* CaCo₂Sn₂ (1 0 0) surface [I4/mmm, no. 139], 8.3 Å film: MS1 net magnetic moment μ 0.61 μB/atom
* V₄SbSe₈ [F-43m, no. 216]: r²SCAN net magnetic moment μ 0.59 μB/atom
* Sc₄AgCu (1 1 0) surface [P4/mmm, no. 123], 6.9 Å film: GGA-PBEsol net magnetic moment μ 0.00 μB/atom
* RbKMnF₆ (1 1 0) surface [F-43m, no. 216], 8.8 Å film: r2SCAN+rVV10 net magnetic moment μ 0.33 μB/atom